Simulation summary

DFT-PBEsol run on BaPd4Ge4 (space group I4/m), (0 0 1) surface, 7.2 Å thick film finished: WF = 4.3 eV
DFT-HSE06 run on ZrCr2Al4 (space group I4/mmm), (1 0 1) surface, 3.9 Å thick film finished: WF = 4.5 eV